r2SCAN with a full core hole gives an O atom (neighbours Ga at 1.85 Å (which has 5 O), Zn at 2.15 Å (4 O), In at 2.23 Å (6 O), In at 2.25 Å (5 O); 2.44 Å from the defect) at an O vacancy (charge +2; the missing O was bonded to 2 In and 1 Ga; nearest metals Ga at 2.3 Å, In at 2.5 Å, Zn at 2.6 Å, In at 2.9 Å and Zn at 3.2 Å) in a-InGaZnO4 (cooling rate 3 K/ps) (broadening = 1 eV, energy calibrated to expt. ZnO peak) (remark: not checked against measurements; a learned potential made the glass; includes a lasting rearrangement of the glass) an O K-edge XAS peak cross-section (1st of 3 peaks) of 1.26 Mb, an O K-edge XAS peak cross-section (peak 2 of 3) of 0.57 Mb and an O K-edge NEXAFS cross section at the 3rd of 3 maxima of 0.44 Mb.

r2SCAN with half a core hole gives an O atom (of a hydroxyl; neighbours Ga at 1.90 Å (which has 5 O), Ga at 2.10 Å (6 O); H at 0.973 Å; 0.97 Å from the defect) at interstitial H (charge +1; as a hydroxyl; nearest metals Ga at 2.3 Å, Ga at 2.6 Å, Ga at 2.7 Å, Ga at 2.7 Å and Ga at 2.9 Å) in a-Ga2O3 (broadening = 1 eV, energy calibrated to expt. ZnO peak) (remark: not checked against measurements; a learned potential made the glass) an O K-edge XAS peak cross-section (1st of 2 peaks) of 1.26 Mb and an O K-edge XAS peak cross-section (peak 2 of 2) of 1.43 Mb.